Simulation summary

When an O atom (bonded to 3 In and 1 Zn; 2.90 Å from the defect) at interstitial H (charge +1; as a hydroxyl; nearest metals In at 2.5 Å, In at 2.6 Å, In at 2.6 Å, In at 2.7 Å and In at 3.2 Å) in a-InGaZnO (In:Ga:Zn = 10:1:1) is calculated with r²SCAN (remark: such values missed their lab check; a learned potential made the glass), the oxygen-17 quadrupolar coupling C_Q is 2.50 MHz and the EFG tensor asymmetry is 0.27.

We ran GGA-PBEsol on the band of the antisymmetric B-O stretch of OH bonded to B (one mode per cell) at the reacting site before the step B-O-H* + Hf(NMe2)4 → B-O-Hf(NMe2)3* + HNMe2 (earlier: BCl3 binds at O-H and loses Cl as HCl, then H2O replaces the grafted group's Cl with OH, releasing HCl (twice)) on Q³ α-cristobalite SiO2(101) surface (4.9 SiOH nm⁻²) (1.6 nm² cell) (remark: not checked against measurements; rough, from few k-points) and found that its infrared band strength per cell, summed over the two in-plane axes is 480 km/mol.

We ran HSE06 on the Si_Al–Mg_Al complex in α-aluminum(III) oxide (charge +1, spin 1/2, about C1 symmetry, nucleus: O with 3 Al at 1.85 to 1.92 Å and 1 Mg at 2.09 Å, 2.68 Å from the atom with the most spin) and found that its smallest-magnitude principal value of the ¹⁷O hyperfine tensor is 1.87 MHz, its ¹⁷O principal hyperfine coupling constant (middle by magnitude) is 1.92 MHz, its ¹⁷O A-tensor eigenvalue of largest magnitude is -11.8 MHz and its core-polarization contribution to the ¹⁷O isotropic hyperfine coupling constant is 3.50 MHz.

We ran HSE06 ΔSCF on r²SCAN+rVV10 geometries on a surface Si atom (bonded to Si and 2 Ge, and to O of the adsorbate; 0.6 Å below the adsorbate-free surface's top heavy atom) beside intact adsorbed O2 on uncovered (100) face of Si0.5Ge0.5, reconstructed into asymmetric dimers with primitive (2×2) periodicity (coverage 0.82 per nm²) (remark: one random arrangement of the alloy; at best metastable, as a reacted form is lower) and found that its BE(Si 2p3/2) relative to E_vac of the surface prior to adsorption (single-line experimental calibration) is 104.58 eV and its XPS chemical shift of Si 2p3/2 from the substrate component is 0.36 eV.

When the product complex of the gas-phase protolysis Nb((CH3)3CN)(N(CH3)2)3 + H2O2 → Nb((CH3)3CN)(N(CH3)2)2(OOH) + HN(CH3)2 (singlet) is calculated with PBE0-D3(BJ)//ωB97X-D3(BJ) (remark: not checked against measurements), the relative enthalpy at 298 K (vs. separated reactants) is -124.7 kJ mol⁻¹.

We ran r²SCAN on O on N's site with added H near the interface of Al2O3 on GaN(0001) (6.2 Å into the GaN from interface 2, the N face, (000-1), of GaN against Al2O3) (remark: one site in one model; the passivant doesn't stay bonded at the defect; not checked against measurements) and found that its E_b vs. free H atom (E_F = E_V of GaN, positive when bound) is 2.20 eV, its H binding energy relative to the gas-phase atom (positive when bound, E_F midway between the VBM and CBM of GaN) is 1.02 eV and its H binding energy E_b (free-atom reference, positive if bound, E_F at the GaN CBM) is 1.27 eV.

When rock salt Zn0.67Mg0.33O with Sc on 4.17% of the cation sites and compensating vacancies on 2.08% of the cation sites (stress-free, one quasi-random Zn29Mg16Sc2O48 cell) is calculated with r²SCAN+rVV10, the mean Zn charge state from Bader partitioning, positive for electron loss is 1.32 e, the mean Mg charge state from Bader partitioning, positive for electron loss is 1.75 e, the mean Sc charge state from Bader partitioning, positive for electron loss is 2.07 e and the mean O charge state from Bader partitioning, positive for electron loss is -1.47 e.

We ran HSE06 on interstitial F in amorphous In-Ga-Zn oxide (In:Ga:Zn = 3:1:1) (mean over sites) (remark: a learned potential made the glass; not checked against measurements; a lower hop is often missed; one hop doesn't show how mobile it is) and found that its lowest barrier to a single site-to-site hop of F, q = -1 is 0.89 eV.

We ran PBEsol on HSE06 geometries on Bi on Ga's site in β-Ga2O3 in C2/m (charge +1, spin 1/2, on the Ga site with 6 O at a mean 2.00 Å, about Cs symmetry, nucleus: Ga with 6 O at 1.93 to 2.09 Å, 5.52 Å from the atom with the most spin, mean of 2 alike) and found that its ⁶⁹Ga nuclear quadrupole coupling eQV_zz/h is 11.4 MHz and its net unpaired spin inside the atomic Voronoi polyhedron is 0.001 electrons.

We ran B2GP-PLYP-D3(BJ)//ωB97X-D3(BJ) on the gas-phase dissociation V(O)Et3 → V(O)Et2 + C2H5 (remark: not checked against measurements) and found that its bond dissociation energy D_0 is 2.38 eV.

When the N_i–B_Al complex in w-aluminium nitride (charge +2, spin 1/2, about Cs symmetry, nucleus: Al with 4 N at 1.85 to 1.90 Å, 2.6 Å from the atom with the most spin) is calculated with DD-PBE0 on HSE06 geometries (remark: the isotropic part lacks core polarization), the a_iso(²⁷Al) is -3.27 MHz and the axial part b of the aluminum-27 hyperfine interaction (A∥ = A_iso + 2b) is 0.61 MHz.

When Co on Si's site in 3C-SiC in F-43m (3C polytype, charge 0, spin 1/2, about Cs symmetry, nucleus: Si with 4 C at 1.88 to 1.90 Å, 3.08 Å from the atom with the most spin, mean of 2 alike, the higher in isotropic coupling's size of 2 such) is calculated with HSE06 (remark: the isotropic part lacks core polarization), the weakest principal silicon-29 hyperfine coupling is -10.1 MHz, the ²⁹Si principal hyperfine coupling constant (intermediate in magnitude) is -11.1 MHz and the largest-magnitude principal value of the ²⁹Si hyperfine tensor is -13.0 MHz.

We ran r²SCAN on HSE06 geometries on La on Zr's site next to W on Hf's site in HfZrO4 in Pc (polar orthorhombic phase, Hf and Zr in alternate (001) planes, charge -2, spin 3/2, about C1 symmetry, nucleus: Hf with 7 O at 2.04 to 2.25 Å, 3.41 Å from the atom with the most spin) (remark: hardly checked against measurements for such a metal; the isotropic part lacks core polarization) and found that its isotropic hyperfine coupling constant of ¹⁷⁷Hf is 3.64 MHz and its dipolar ¹⁷⁷Hf hyperfine coupling constant T (A∥ = a_iso + 2T) is 0.16 MHz.

We ran GGA-PBEsol on a Rh_Fe center in bcc elemental iron and found that its solute local moment is 0.7 Bohr magnetons and its difference in total spin moment between the defective and perfect supercells, M(defect) − M(perfect) is 0.0 Bohr magnetons.

We ran HSE06 on r²SCAN geometries on a Zn atom (bonded to 4 O at 1.94 to 2.12 Å) in a-InGaZnO (In:Ga:Zn = 3:2:1) (defect-free, quenched sample 3) (remark: such values missed their lab check; a learned potential made the glass; the sign means little, as η is near 1) and found that its ⁶⁷Zn quadrupole coupling constant (C_Q) is -25.3 MHz.

We ran r²SCAN+rVV10 on the reaction Nb-O + NH3 → Nb-NH2 + H-O of one molecule with one Nb-O bond in amorphous phase of Nb2O5 (at one 2.05 Å bond picked as typical, with the attacked Nb bonded to 7 O, and the leaving O to 2 Nb at an angle of 110° to the bond) (remark: this method missed its lab check on reaction energies; a learned potential made the glass; other bonds change too; the search is unsure in glasses with a metal; the attacked bond doesn't fully break) and found that its change in Gibbs free energy on reaction at 1 bar per gaseous species and 25 °C is 0.75 eV, its change in Gibbs free energy on reaction at 1 bar per gaseous species and 400 °C is 1.40 eV and its change in Gibbs free energy on reaction at 1 bar per gaseous species and 900 °C is 2.21 eV.

When the aqueous conversion of [NbO(H3SiO4)2(OH)(H2O)2] (distorted octahedral, singlet, ligand bound by 2 O, protonated at O ×6) to [NbO(H3SiO4)2(OH)(H2O)] (octahedral, singlet, ligand bound by 2 O and 1 OH, protonated at O ×5 and coordinated O) (balanced by liquid water; ligand, in any protonation state: silicate) is calculated with LC-ωPBE-D3(BJ)/SMD//B3LYP-D4 with no outer waters (remark: not checked against measurements), the standard Gibbs energy change at 25 °C is 15.5 kJ mol⁻¹.

We ran HSE06 ΔSCF on r²SCAN+rVV10 geometries on a Ga atom (in C2H6Ga; bonded to 2 C, and to 2 O of the surface) of the adsorbed product of the step O-H* + GaMe3 → O-GaMe2* + CH4 on (2×1)-reconstructed Ge(100) surface with one Ge–OH and one Ge–H per dimer, all Ge–OH on the same side of the row (coverage 0.78 per nm²) (remark: not checked against measurements; the product may have lower forms) and found that its Ga 2p3/2 binding energy minus that of Ga bonded to 3 C in gaseous trimethylgallium is -1.58 eV.

When a P_i center in elemental tantalum in Im-3m, No. 229 (most stable site, P next to 6 Ta, P taken from PH3 with release of H2) is calculated with PBEsol on rescaled r²SCAN geometries (remark: not checked against measurements), the dissolution energy neglecting zero-point vibrations is 0.44 eV and the solution energy with zero-point vibrational energy (ZPVE) evaluated at the r2SCAN level is 0.29 eV.

When a Cl atom (bonded to Si of the surface) of reacted HCl (split into Cl (on Si) and H (on N)) on β-Si3N4 (10-10) surface without adsorbates (coverage 0.76 per nm²) is calculated with HSE06 ΔSCF on r²SCAN+rVV10 geometries (remark: its lab check passed, but had no case like this; other products may be lower), the BE(Cl 2p3/2) relative to E_vac of the surface prior to adsorption (single-line experimental calibration) is 205.45 eV.

When an ordered monolayer of the alkene C20H40 (C-H* + R-CH=CH2 → C-CH2CH2R*, R = octadecyl) on H-terminated diamond(111), with one H on each top C atom is calculated with BEEF-vdW on rev-vdW-DF2 geometries (remark: not checked against measurements; a small difference, which magnifies errors), the differential reaction energy per molecule from 3.65 to 4.56 molecules/nm² (negative = favorable) is -0.3 eV and the differential reaction energy per molecule from 4.56 to 5.21 molecules/nm² (negative = favorable) is -2.0 eV.

We ran LDA on Pca2_1 ZrO2:(Y,Si) with 12.5% Y and 6.25% Si on the cation sublattice and 3.12% charge-compensating V_O on the O sublattice (stress-free, one quasi-random Zr26Y4Si2O62 cell, single domain, axis 1 the long one and 3 along the polarization as counted from fluorite) (remark: not checked against measurements; the polar phase is strongly distorted) and found that its piezoelectric coefficient d33 is -2.4 pm/V, its piezoelectric coefficient d31 is 8.2 pm/V, its piezoelectric coefficient d32 is -3.1 pm/V, its piezoelectric coefficient d15 is 5.2 pm/V, its piezoelectric coefficient d24 is 14.6 pm/V and its clamped-film piezoelectric coefficient d33,f along c is -1.25 pm/V.

We ran r²SCAN on an O atom (of a hydroxyl; neighbours In at 2.14 Å (which has 5 O), In at 2.37 Å (6 O), In at 2.43 Å (5 O); H at 0.986 Å; 0.99 Å from the defect) at interstitial H (charge +1; as a hydroxyl; nearest metals In at 2.5 Å, In at 2.6 Å, In at 2.8 Å, In at 2.9 Å and Ga at 3.1 Å) in a-InGaZnO (In:Ga:Zn = 2:3:1) (remark: not checked against measurements; a learned potential made the glass; without the cell's charged background, about 0.2 eV higher per unit of positive charge; with the core hole its sign may differ) and found that its initial-state O 1s binding energy relative to the average for oxygen in the defect-free film is 1.16 eV and its initial-state O 1s core-level binding energy shift relative to the same atom in the defect-free structure is 1.57 eV.

We ran TASK on r²SCAN geometries on diamond (Fd-3m) with In on 1.56% of the C sites (2.8×10²¹ cm⁻³) (periodic array of neutral dopants, at the undoped r2SCAN lattice, no spin-orbit coupling) (remark: not checked against measurements) and found that its calculated band gap E_g of the undoped host is 4.302 eV.

We ran r²SCAN on NiSi2 in Fm-3m (fluorite-type structure, in shear on (111) along [11-2], other stresses relaxed) and found that its volumetric strain at a shear strain of 1.4% is 0.0 %, its volumetric strain at a shear strain of 3.5% is 0.0 %, its volumetric strain at a shear strain of 7% is 0.0 %, its volumetric strain at a shear strain of 10.5% is 0.0 %, its volumetric strain at a shear strain of 14% is 0.3 % and its volumetric strain at a shear strain of 17.5% is 0.8 %.

When a Si dangling bond (backed by three Si, a centre of the Pb family) near the interface of nitrided SiO2/Si(001) system (1.0 Å into the Si from interface 1, total charge 0, reaction: Si• + H2 → Si-H + H) is calculated with r²SCAN (remark: one path at one site in one model; the same calculation in HSE06 missed its lab check), the reaction energy for infinitely separated reactants and products is 1.44 eV.

When an O atom (bonded to 1 Ga and 3 Zn; 3.40 Å from the defect) at an O vacancy (charge 0; the missing O was bonded to 4 Zn; nearest metals Zn at 1.8 Å, Zn at 1.8 Å, Zn at 1.9 Å, Zn at 3.0 Å and Ga at 3.3 Å) in amorphous gallium-zinc oxide (1:1 Ga:Zn) is calculated with LAK on r²SCAN geometries (remark: such values missed their lab check; a learned potential made the glass; the sign means little, as η is near 1), the oxygen-17 quadrupolar coupling C_Q is 2.27 MHz.

When a Ti_La center in hexagonal lanthanum sesquioxide in P-3m1, No. 164 (charge -1, atom: Ti with 4 O at 1.94 to 2.02 Å, part of the defect) is calculated with HSE06 ΔSCF on r²SCAN geometries (remark: such values missed their lab check, which had only other elements; the ground state's spin is unsure), the Ti 2p binding energy minus that of titanium substituting for lanthanum in charge state +1 is -3.33 eV.

When EtOH adsorbed on bare GaSb(110) (coverage 0.63 per nm², intact) is calculated with ωB97M-V//r²SCAN+rVV10 (remark: the same calculation in r2SCAN+rVV10 missed its lab check), the adsorption energy (negative if bound) is -1.02 eV.

When the aqueous cleavage of the Si-Si bond of Si(SiH3)2(OH)-SiH3 (a cluster model of silicon) by water (helped by NH3) (3 further explicit waters, etchant at 1 mol/L, direct path with no adduct) is calculated with r²SCAN-D4/SMD//B3LYP-D4 (remark: this method missed its lab check), the Gibbs free energy of the reactant complex relative to the separated reactants at 25 °C is 4.3 kJ mol⁻¹, the ΔG‡ relative to separated reactants at 25 °C (TS1: Si–O forming, Si–Si breaking, H transfer) is 56.6 kJ mol⁻¹, the Gibbs free energy of the intermediate (bond cleaved, new group on the central atom) relative to the separated reactants at 25 °C is 38.6 kJ mol⁻¹, the ΔG‡(TS2, H transfer) measured from the separated reactants at 25 °C is 29.6 kJ mol⁻¹ and the Gibbs energy ΔG of the post-reactive complex relative to the reactants at infinite separation (25 °C) is -76.6 kJ mol⁻¹.

We ran GGA-PBEsol on polar orthorhombic (Pca21) ZrO2 with Y on 6.25% of the cation sites and H on 3.12% of the anion sites (stress-free, one quasi-random Zr30Y2O62H2 cell, single domain, axis 1 the long one and 3 along the polarization as counted from fluorite) (remark: not checked against measurements) and found that its elastic stiffness coefficient c44 (Voigt notation) is 79 GPa, its elastic stiffness coefficient c55 (Voigt notation) is 78 GPa and its elastic stiffness coefficient c66 (Voigt notation) is 112 GPa.

When the Zn_Ga–S_As complex in CuAu-type In0.5Ga0.5As (In and Ga in alternate (001) planes (the real alloy is mostly random), charge 0, Cs symmetry) is calculated with RPBE at r²SCAN's lattice, the length of the S–Ga bond at the defect center in a supercell of 64 lattice sites with single-k-point sampling is 2.463 Å.